DFT results

Q: What does r²SCAN give for the (10-10) hexagonal AgZn2 surface (P63/mmc, No. 194) (8.8 Å film)?
A: The average DOS within approximately ±0.2 eV of the Fermi level is 0.361 states/eV per atom.

Task: estimate the GGA-PBEsol result for a (010) film of CoFe (about 10 Å thick ({110} on the underlying cubic axes), with Mn for the outermost Fe).
Answer: average DOS within approximately ±0.2 eV of the Fermi level 1.024 states/eV per atom, spin polarisation of the electronic states near the Fermi level -40.44 % and max. atomic spin moment ms 3.053 μ_B

Q: What does PBE+D3(BJ) give for the (010) surface of InAlBi2 (Amm2) (12.1 Å film) (remark: doubtful)?
A: The average DOS within approximately ±0.2 eV of the Fermi level is 0.599 states/eV per atom.

Q: What does GGA-PBE give for the (11-20) trigonal IrNiPd2Si2 surface (P3m1, No. 156) (7.9 Å film)?
A: The average DOS within approximately ±0.2 eV of the Fermi level is 0.545 states/eV per atom.